Calculated properties

crystal & system & theory & remark & thermochemical threshold at 0 K [eV] \\
\hline
gas-phase dissociative ionization e⁻ + Ti(SiH3)(NMe2)3 → Ti(NMe2)3⁺ + SiH3 + 2 e⁻ & - & ωB97M-V//ωB97X-D3(BJ) & not checked against measurements & 8.15 \\
gas-phase dissociative electron attachment e⁻ + PGMEA → CH3OCH2CH(CH3)OCO⁻ + CH3 & parent molecule: 1-methoxy-2-propyl acetate & CCSD(T)//ωB97X-D3(BJ) & not checked against measurements & 2.47 \\
gas-phase dissociative electron attachment e⁻ + YCp2(SiH3) → YCp(SiH3)⁻ + Cp & - & r2SCAN-D4//ωB97X-D3(BJ) & not checked against measurements & 3.57 \\
gas-phase dissociative ionization e⁻ + AsH(NEtMe)2 → AsH(NEtMe)⁺ + NEtMe + 2 e⁻ & - & ωB97M-V//ωB97X-D3(BJ) & not checked against measurements & 8.92 \\